Within PET-MAD-S 1.6+D3(BJ) (machine-learned potential), cubic magnesium hexafluorostannate (MgSnF6) (space group Fm-3m) is found to have an incompressibility of 82 GPa. Within GGA-PBEsol, MgTiZn (space group P4/nmm) is found to have an incompressibility of 70 GPa. tetragonal HfZrRu2Bi2 (space group P-4m2) was studied in PET-OMAD-S (machine-learned potential), where its incompressibility equals 129 GPa. tetragonal Tl2PtBr5F (space group I4mm) was studied in GGA-PBEsol, where its incompressibility equals 18 GPa.